DFT results

- osmium (P6₃/mmc), solute Fe atoms: r2SCAN (remark: this method missed its lab check on differences between solutes) Q_vac (equilibrium, from the most stable site) 6.04 eV
- Ta (Im-3m), dissolved Li: r2SCAN (remark: this method missed its lab check on differences between solutes) Q_vac (equilibrium, from the most stable site) 3.79 eV